acid hydrolysis of the Ge–O bond in the SiGe cluster model GeH<sub>2</sub>(SiH<sub>3</sub>)-OH by aqueous H<sub>3</sub>O⁺ (3 extra explicit H2O, [etchant] = 1 M, associative pathway) was studied in r2SCAN-D4/SMD//B3LYP-D4 (remark: this method missed its lab check; the change with temperature is unreliable), where its log10 of the reaction rate per bond in 1/s from the Eyring equation at 80 °C with 1 M etchant equals 6.8 and its log10 of the reaction rate per bond in 1/s from the Eyring equation at 160 °C with 1 M etchant equals 6.4.

Within ωB97M-V/C-PCM//B3LYP-D4, the aqueous cleavage of the Si-N bond of Si(OSiH3)2(NH2)-NHSiH3 (a cluster model of silicon oxynitride) by water (helped by H3PO4) (3 further explicit waters, etchant at 1 mol/L, associative path) (remark: this method missed its lab check; the change with temperature is unreliable; probably overstates the barrier, as another protonated group would leave first; ωB97M-V's Si-N barriers are far below those from measured etch rates) is found to have a log10 of the reaction rate per bond in 1/s from the Eyring equation at 80 °C with 1 M etchant of 5.0 and a log10 of the reaction rate per bond in 1/s from the Eyring equation at 160 °C with 1 M etchant of 4.9.

ethylenediamine-assisted hydrolysis of the Si–N bond in the silicon nitride cluster model Si(NHSiH<sub>3</sub>)<sub>2</sub>(OH)-NHSiH<sub>3</sub> in aqueous solution (3 extra explicit H2O, [etchant] = 1 M, associative pathway) was studied in LC-ωPBE-D3(BJ)/SMD//B3LYP-D4 (remark: this method missed its lab check; the change with temperature is unreliable; ωB97M-V's Si-N barriers are far below those from measured etch rates), where its log10 of the reaction rate per bond in 1/s from the Eyring equation at 80 °C with 1 M etchant equals 1.5.

B–F bond cleavage in [B(OH)<sub>2</sub>F–F]⁻ via acid hydrolysis with aqueous H<sub>3</sub>O⁺ (3 additional explicit water molecules, 1 M etchant, dissociative pathway) was studied in ωB97M-V/C-PCM//B3LYP-D4 (remark: this method missed its lab check; the change with temperature is unreliable), where its log10 of the reaction rate per bond in 1/s from the Eyring equation at 80 °C with 1 M etchant equals 5.5 and its log10 of the reaction rate per bond in 1/s from the Eyring equation at 160 °C with 1 M etchant equals 6.3.